WFe2Ni [P4/mmm]
functional: DFT (LDA)
density of states within about 0.2 eV of the Fermi level: 0.907 states/eV per atom
mean Fermi velocity: 2.702 10⁵ m/s
largest spin moment on one atom: 0.000 μB

Bi2SnHg [P4/mmm, #123]
functional: HISS
remark: doubtful: it includes the strain energy of another functional's geometry
energy relative to the Fm-3m order: -19.99 meV/atom